First-principles data

[r²SCAN+U] Fr2MoF5 [P4/mmm, tetragonal]: atomic volume = 24.4 Å3/atom
[r²SCAN] Y4AuGaO [Cmcm, orthorhombic]: atomic volume = 22.8 Å3/atom
[r²SCAN] RuAgP [P4/nmm, tetragonal]: atomic volume = 15.7 Å3/atom
[r²SCAN+rVV10] Sr4AlP4 [P42/nmc, tetragonal]: atomic volume = 27.2 Å3/atom
[r²SCAN+rVV10] Cs3Ce3SnSe8 [R-3m, rhombohedral]: atomic volume = 35.6 Å3/atom
[r²SCAN+rVV10] Mn2TiSe3 [Pm, monoclinic]: atomic volume = 20.3 Å3/atom
[r²SCAN] Mn2FeCoP2 [Pmc21, orthorhombic]: atomic volume = 11.7 Å3/atom
[r²SCAN] Li2Cu2ThSe4 [C2/m]: atomic volume = 21.9 Å3/atom